Calculated properties

Crystal  Case  Theory  Remark  out-of-plane polar offset Δz(cation–anion) at cation plane 2 [angstrom]  out-of-plane polar offset Δz(cation–anion) at cation plane 3 [angstrom]  out-of-plane polar offset Δz(cation–anion) at cation plane 4 [angstrom]  out-of-plane polar offset Δz(cation–anion) at cation plane 5 [angstrom]  out-of-plane polar offset Δz(cation–anion) at cation plane 6 [angstrom]  out-of-plane polar offset Δz(cation–anion) at cation plane 7 [angstrom]
shorted FeCAP made of (001)-oriented Pca21 Hf<sub>0.5</sub>Zr<sub>0.5</sub>O<sub>2</sub> and (111)-oriented, tantalum-terminated TaN electrodes  8 cation planes thick, ordered alloy, rock-salt TaN strained to fit the film, abrupt single-domain model, polarization counted from cubic fluorite, with 1/2 N added for each outermost cation at its top interface, polarized away from the top interface, planes counted from the interface that the polarization points away from  r2SCAN+rVV10  not checked against measurements; an electrode reconstructed  0.30  0.32  0.32  0.32  0.33  0.32
shorted FeCAP made of (001)-oriented Pca21 Hf<sub>0.5</sub>Zr<sub>0.5</sub>O<sub>2</sub> and Mo(110) electrodes  8 cation planes thick, ordered alloy, bcc Mo strained to fit the film, abrupt single-domain model, polarization counted from cubic fluorite, with Sc in place of all the outermost cations and 1/2 O removed for each outermost cation at its top interface, polarized toward the top interface, planes counted from the interface that the polarization points away from  r2SCAN+rVV10  not checked against measurements; the film became distorted at an interface  0.24  0.25  0.26  0.26  0.25  0.24
slab of Pca2_1 Hf<sub>0.5</sub>Zr<sub>0.5</sub>O<sub>2</sub>(001) in contact on both sides with the Si face of short-circuited CoSi<sub>2</sub>(001) electrodes  8 cation planes thick, ordered alloy, fluorite-type CoSi2 strained to fit the film, abrupt single-domain model, polarization counted from cubic fluorite, with 1/2 O removed and 1/2 N added for each outermost cation at its top interface, polarized toward the top interface, planes counted from the interface that the polarization points away from  r2SCAN+rVV10  not checked against measurements; the electrode is strained by up to 5.1%  0.30  0.31  0.31  0.31  0.31  0.31